* SiH3 adsorbed on Si-terminated CoSi2(111) precovered with 2.7 Me-amd per nm², 1.49 nm² cell, Me-amd: N,N'-dimethylacetamidinate: rev-vdW-DF2 (remark: this method missed its lab check on clean surfaces; the layer has a lower arrangement that the search missed; the clean surface's cell may differ in width) change in adsorption energy relative to the clean surface (positive = weaker binding) -0.21 eV